{"formula": "RhCoPtAl3", "sg": "P4mm", "case": "neutral Pt-on-Co antisite, 24-atom cell", "xc": "DFT-PBE", "average outward movement of the atoms coordinating the defect site [Å]": 0.077, "largest host-atom relaxation distance [Å]": 0.079}
{"formula": "W3MoS8", "sg": "P-6m2", "case": "neutral S vacancy (site 3 of 4), 48-atom cell", "xc": "PBE+D3(BJ)", "average outward movement of the atoms coordinating the defect site [Å]": -0.046, "largest host-atom relaxation distance [Å]": 0.052}
{"formula": "CuBiSeO", "sg": "P4/nmm", "case": "neutral Cu vacancy (V_Cu), 32-atom cell", "xc": "DFT-PBE", "average outward movement of the atoms coordinating the defect site [Å]": -0.022, "largest host-atom relaxation distance [Å]": 0.068}
{"formula": "AlInPAs", "sg": "Pmm2", "case": "neutral Al vacancy (V_Al), 32-atom cell", "xc": "DFT-PBE", "average outward movement of the atoms coordinating the defect site [Å]": -0.135, "largest host-atom relaxation distance [Å]": 0.250}
{"formula": "Ti3ScN4", "sg": "Pm-3m", "case": "neutral N vacancy (V_N) (next to 2 Sc and 4 Ti), 32-atom cell", "xc": "DFT-PBE", "average outward movement of the atoms coordinating the defect site [Å]": 0.085, "largest host-atom relaxation distance [Å]": 0.123}
{"formula": "ZnCuYP2", "sg": "P3m1", "case": "neutral Cu vacancy (V_Cu), 30-atom cell", "xc": "DFT-PBEsol", "average outward movement of the atoms coordinating the defect site [Å]": 0.026, "largest host-atom relaxation distance [Å]": 0.066}
{"formula": "ZrHf3O8", "sg": "P2/m", "case": "neutral O vacancy (site 2 of 4), 24-atom cell", "xc": "DFT-r2SCAN", "average outward movement of the atoms coordinating the defect site [Å]": -0.013, "largest host-atom relaxation distance [Å]": 0.081}
{"formula": "AlInGa2S6", "sg": "R3", "case": "neutral S vacancy (site 2 of 2), 30-atom cell", "xc": "DFT (LDA)", "average outward movement of the atoms coordinating the defect site [Å]": -0.059, "largest host-atom relaxation distance [Å]": 1.002}
{"formula": "Sn3GeSi2N8", "sg": "Pm", "case": "neutral Ge-on-Si antisite (site 2 of 2), 28-atom cell", "xc": "DFT-PBE", "average outward movement of the atoms coordinating the defect site [Å]": 0.090, "largest host-atom relaxation distance [Å]": 0.115}
{"formula": "Ta2WMoC4", "sg": "Amm2", "case": "neutral W-on-Ta antisite (site 1 of 2), 24-atom cell", "xc": "DFT-PBEsol", "average outward movement of the atoms coordinating the defect site [Å]": -0.028, "largest host-atom relaxation distance [Å]": 0.029}
{"formula": "GaAlN2", "sg": "P3m1", "case": "neutral Ga on the Al site (Ga_Al), 36-atom cell", "xc": "DFT-PBE", "average outward movement of the atoms coordinating the defect site [Å]": 0.054, "largest host-atom relaxation distance [Å]": 0.061}
{"formula": "nevskite (BiSe)", "case": "neutral Bi on the Se site (Bi_Se) (site 3 of 3), 36-atom cell", "xc": "PBE+D3(BJ)", "average outward movement of the atoms coordinating the defect site [Å]": 0.015, "largest host-atom relaxation distance [Å]": 0.125}
{"formula": "HfTaNbC3", "sg": "Imm2", "case": "neutral Hf vacancy, 30-atom cell", "xc": "DFT-r2SCAN", "average outward movement of the atoms coordinating the defect site [Å]": 0.046, "largest host-atom relaxation distance [Å]": 0.127}
{"formula": "SiGe5N8", "sg": "Pm", "case": "neutral Ge vacancy (V_Ge) (site 2 of 5), 28-atom cell", "xc": "DFT-PBEsol", "average outward movement of the atoms coordinating the defect site [Å]": 0.010, "largest host-atom relaxation distance [Å]": 0.216}
{"formula": "Li4NF", "sg": "I41/a", "case": "neutral F vacancy, 24-atom cell", "xc": "DFT-PBEsol", "average outward movement of the atoms coordinating the defect site [Å]": 0.043, "largest host-atom relaxation distance [Å]": 0.046}
{"formula": "Al2CuRh", "sg": "P4/mmm", "case": "neutral Al vacancy (V_Al), 32-atom cell", "xc": "DFT-PBE", "average outward movement of the atoms coordinating the defect site [Å]": -0.050, "largest host-atom relaxation distance [Å]": 0.163}
{"formula": "L12 MnNi3", "sg": "Pm-3m", "case": "neutral Ni-on-Mn antisite, 32-atom cell", "xc": "DFT-PBE", "average outward movement of the atoms coordinating the defect site [Å]": -0.025, "largest host-atom relaxation distance [Å]": 0.025}
{"formula": "NiPdSi", "sg": "P31m", "case": "neutral Si on the Ni site (Si_Ni), 27-atom cell", "xc": "DFT (LDA)", "average outward movement of the atoms coordinating the defect site [Å]": 0.206, "largest host-atom relaxation distance [Å]": 0.248}
{"formula": "Pd2Rh", "sg": "P-3m1", "case": "neutral Pd vacancy (V_Pd), 27-atom cell", "xc": "DFT-r2SCAN", "average outward movement of the atoms coordinating the defect site [Å]": -0.052, "largest host-atom relaxation distance [Å]": 0.076}
{"formula": "CrAgS2", "sg": "R3m", "case": "neutral S on the Ag site (S_Ag), under -2% of biaxial strain in the (0001) plane, 28-atom cell", "xc": "DFT-PBEsol", "average outward movement of the atoms coordinating the defect site [Å]": 0.097, "largest host-atom relaxation distance [Å]": 0.832}
{"formula": "Hf2Si2PI", "sg": "P4mm", "case": "neutral Hf vacancy (next to 4 P and 4 Si), 24-atom cell", "xc": "DFT-PBE", "average outward movement of the atoms coordinating the defect site [Å]": -0.078, "largest host-atom relaxation distance [Å]": 0.169}
{"formula": "Li3Sb", "sg": "Fm-3m", "case": "neutral Sb vacancy, 64-atom cell", "xc": "DFT-PBEsol", "average outward movement of the atoms coordinating the defect site [Å]": -0.059, "largest host-atom relaxation distance [Å]": 0.187}
{"formula": "Ti7HfSi8", "sg": "Pm", "case": "neutral Si vacancy (V_Si) (site 8 of 8), 32-atom cell", "xc": "DFT-r2SCAN", "average outward movement of the atoms coordinating the defect site [Å]": -0.021, "largest host-atom relaxation distance [Å]": 0.155}
{"formula": "Al2GaIn2P5", "sg": "Cm", "case": "neutral Al vacancy (V_Al) (site 2 of 2), 30-atom cell", "xc": "DFT-r2SCAN", "average outward movement of the atoms coordinating the defect site [Å]": 0.056, "largest host-atom relaxation distance [Å]": 0.094}
{"formula": "NiRu", "sg": "R-3m", "case": "neutral Ni vacancy (V_Ni), 32-atom cell", "xc": "DFT-PBEsol", "average outward movement of the atoms coordinating the defect site [Å]": -0.013, "largest host-atom relaxation distance [Å]": 0.022}
{"formula": "Sc4InYN6", "sg": "Cmmm", "case": "neutral N vacancy (V_N) (site 1 of 4), 24-atom cell", "xc": "DFT (LDA)", "average outward movement of the atoms coordinating the defect site [Å]": 0.025, "largest host-atom relaxation distance [Å]": 0.102}
{"formula": "SiGe7", "sg": "Amm2", "case": "neutral Ge vacancy (V_Ge) (site 2 of 5), 32-atom cell", "xc": "DFT-PBE", "average outward movement of the atoms coordinating the defect site [Å]": -0.292, "largest host-atom relaxation distance [Å]": 0.483}
{"formula": "Al3Ga2In2Sb7", "sg": "Cm", "case": "neutral In on the Al site (In_Al) (site 3 of 3), 42-atom cell", "xc": "DFT-r2SCAN", "average outward movement of the atoms coordinating the defect site [Å]": 0.122, "largest host-atom relaxation distance [Å]": 0.144}
{"formula": "NbHfCN", "sg": "R3m", "case": "neutral Hf vacancy (V_Hf), 28-atom cell", "xc": "DFT (LDA)", "average outward movement of the atoms coordinating the defect site [Å]": 0.068, "largest host-atom relaxation distance [Å]": 0.146}
{"formula": "Al2InAs2P", "sg": "P3m1", "case": "neutral P on the As site (P_As) (next to 4 Al), 54-atom cell", "xc": "DFT-r2SCAN", "average outward movement of the atoms coordinating the defect site [Å]": -0.059, "largest host-atom relaxation distance [Å]": 0.062}
{"formula": "PtSnS2Se2", "sg": "P3m1", "case": "neutral S vacancy (V_S) (next to 3 Pt), 24-atom cell", "xc": "r2SCAN+D3(BJ)", "average outward movement of the atoms coordinating the defect site [Å]": 0.062, "largest host-atom relaxation distance [Å]": 0.091}
{"formula": "SiGe", "sg": "Cm", "case": "neutral Ge on the Si site (Ge_Si) (site 4 of 5), 30-atom cell", "xc": "DFT-PBE", "average outward movement of the atoms coordinating the defect site [Å]": 0.044, "largest host-atom relaxation distance [Å]": 0.045}